{"compound": "hydrolytic cleavage of the hafnium–oxygen bond of the HfO₂ model compound Hf(OH)F₂-OHf(OH)₃ by H₃O⁺ in aqueous acid", "system": "extra explicit H2O: 3, etchant: 1 mol/L, reaction type: hydrolysis", "method": "B3LYP-D4/C-PCM", "remark": "this method missed its lab check; the metal has fewer neighbors than in many solids, so may react far more easily than its film; the metal may hold too few waters; ωB97M-V's barriers on metals are below measured ones; forms with a further bridge, which can be much lower, were left out", "ΔG at 25 °C from the lower to the upper of the two points defining the ωB97M-V barrier [kJ mol⁻¹]": 57.8}
{"compound": "TiN(100) after 2.8 per nm² N-to-3 Cl replacements on the bare surface", "system": "recoil ejection of TiCl4 from the surface, 8.415 eV recoil along the outward surface normal applied to TiCl₄ as a unit, bridging ligands included, 1 Ti-N and 4 Cl-Ti surface bonds, Ti 0.48 Å beneath the topmost atom, 0.71 nm² supercell, T = 0 K, single MD trajectory", "method": "r2SCAN molecular dynamics", "Ek of TiCl₄ normal to the surface (t = 19.22 fs) [eV]": 6.28, "Ek of TiCl₄ normal to the surface (t = 41.68 fs) [eV]": 4.10, "Ek of TiCl₄ normal to the surface (t = 66.94 fs) [eV]": 2.71, "Ek of TiCl₄ normal to the surface (t = 100.62 fs) [eV]": 1.78, "Ek of TiCl₄ normal to the surface (t = 139.92 fs) [eV]": 1.49}
{"compound": "bare amorphous InGaZnO₄ plus 0.9 HCl/nm²", "system": "recoil ejection of Cl from the surface, 4.865 eV Cl recoil perpendicular to and away from the surface, outermost site, 2 Cl–Zn surface bonds, cell area 1.16 nm², 0 K, one run", "method": "r2SCAN molecular dynamics", "remark": "the fragment may still share charge with the slab where its flight was stopped; a learned potential made the glass", "maximum force opposing ejection of the Cl atom [eV/Å]": 2.11, "outward normal displacement of Cl at peak force [Å]": 0.73, "off-normal flight angle at the point of Cl escape [degrees]": 6, "tangential kinetic energy of the chlorine atom as it breaks free of the surface [eV]": 0.01, "Ek(slab) when the Cl gets clear of the surface [eV]": 0.28, "largest slab-atom displacement at the moment the ejected Cl comes clear [Å]": 0.32}
{"compound": "half-monolayer (2×1) phase of O in triply coordinated sites on Mo(110)", "system": "surface Mo atom (bonded to 2 O and 10 Mo, and to F of the adsorbate; 1.1 Å below the adsorbate-free surface's top heavy atom) beside reacted ClF3 (split into Cl (on Mo) and 3 × F (on Mo)), adsorbed at an areal density of 0.89/nm²", "method": "PBEsol ΔSCF on r2SCAN+rVV10 geometries", "remark": "its lab check passed, but had no case like this; other products may be lower", "binding energy of the Mo 3d5/2 photoemission line (zero at the Fermi level, calibrated using one measured line) [eV]": 228.38, "Mo 3d5/2 binding energy shift relative to the substrate peak [eV]": 0.48}
{"compound": "Sn-alloyed polar Pca2₁ HfO₂ with Sn on 6.25% of cation sites", "system": "in-plane cell vectors of the polar phase's (111) plane scaled by +2% biaxial strain, own orientation of lowest energy, one special quasi-random Hf₃₀Sn₂O₆₄ cell", "method": "HSE06 on r2SCAN+rVV10 geometries", "remark": "not checked against measurements", "calculated Eg (counting any defect levels) [eV]": 5.58}
{"compound": "1T-hafnium disulfide", "system": "Na-for-Hf substitution (Na_Hf), optimal growth conditions for doping, Na at -2.39 eV and Hf at -5.1 eV on a chemical-potential scale where the pure elements are 0", "method": "r2SCAN+rVV10 with HSE06 band edges + a polaron self-interaction correction", "remark": "not checked against measurements", "E_f(q = -2, EF = E_VBM) [eV]": 4.55}
{"compound": "Si vacancy near the SiO₂/Si₀.₅Ge₀.₅(001) interface (Si₀.₅Ge₀.₅ strained to Si)", "system": "4.9 Å into Si₀.₅Ge₀.₅ from interface 1, local environment 2 Ge + 2 Si", "method": "hybrid DFT (HSE06)", "remark": "one site in one model; a broken-symmetry spin state", "net spin polarization N↑ − N↓ in charge state 0 [Bohr magnetons]": 0.00, "shortest distance between neighboring atoms across the vacancy, Si-Ge, charge state 0 [Å]": 2.87, "maximum Hirshfeld spin moment on a single atom (Ge), charge state 0 [Bohr magnetons]": -0.45}
{"compound": "Y-doped m-ZrO₂ (P21/c), 12.5 cat% Y, with 3.12% compensating O vacancies", "system": "in-plane cell vectors of the polar phase's (001) plane scaled by -2% biaxial strain, own orientation of lowest energy, one special quasi-random Zr₂₈Y₄O₆₂ cell", "method": "DFT (LDA)", "remark": "not checked against measurements", "mean static k value at fixed strain": 18.2, "static ε^S33 in the film frame, long axis along the normal and twofold axis in the plane": 16.1, "average high-frequency dielectric constant ε∞": 5.13, "smallest eigenvalue of the static εr tensor at zero strain change": 16.0, "intermediate principal low-frequency dielectric constant at constant strain, ionic plus electronic": 18.7, "largest principal low-frequency dielectric constant, clamped (fixed strain)": 20.0}
{"compound": "m-zirconia", "system": "Hf-for-Zr substitution paired with a Ge-for-Zr substitution (Hf_Zr–Ge_Zr), charge +1, spin 1/2, about C1 symmetry, nucleus: Hf with 7 O at 2.02 to 2.26 Å, part of the defect, 2.13 Å from the atom with the most spin", "method": "hybrid DFT (HSE06)", "remark": "the isotropic part lacks core polarization", "¹⁷⁷Hf principal hyperfine coupling constant (smallest in magnitude) [MHz]": -19.7, "¹⁷⁷Hf A-tensor eigenvalue of intermediate magnitude [MHz]": -21.0, "¹⁷⁷Hf A-tensor eigenvalue of largest magnitude [MHz]": -22.4}
{"compound": "gaseous ZrCl3(hmds)⁻", "system": "doublet, anion of: (bis(trimethylsilyl)amido)trichlorozirconium", "method": "ωB97X-D3(BJ)", "q_Hirshfeld(Zr) [e]": 0.42, "Hirshfeld partial charge on each chlorine atom [e]": -0.33, "Hirshfeld charge of the N(SiMe₃)₂ ligand [e]": -0.46, "net Hirshfeld spin population at the Zr site": 0.79, "Hirshfeld spin population per Cl atom": 0.03, "Hirshfeld spin population on the bis(trimethylsilyl)amido ligand": 0.10}
{"compound": "gas-phase abstraction Ru(MeCp)2 + OH → Ru(cyclo[C(CH2)CHCHCHCH])(MeCp) + H2O", "method": "r2SCAN-D4//ωB97X-D3(BJ)", "remark": "the same calculation in ωB97M-V missed its lab check on activation energies", "activation enthalpy at 298 K relative to the separated reactants on the doublet surface [kJ mol⁻¹]": -40.5}
{"compound": "amorphous gallium zinc oxide with an atomic Ga:Zn ratio of 2:1", "system": "Ga atom (bonded to 4 O; 3.70 Å from the defect) at an O vacancy holding one H (charge +1; as H on metal; the missing O was bonded to 2 Ga and 1 Zn; nearest metals Ga at 2.1 Å, Zn at 2.4 Å, Ga at 2.5 Å, Ga at 2.6 Å and Zn at 3.2 Å)", "method": "DFT (r2SCAN)", "remark": "not checked against measurements; a learned potential made the glass; without the cell's charged background, about 0.2 eV higher per unit of positive charge; with the core hole its sign may differ", "initial-state chemical shift of the Ga 1s binding energy from its mean in the defect-free film [eV]": -0.08, "initial-state Ga 1s core-level binding energy shift relative to the same atom in the defect-free structure [eV]": 0.10}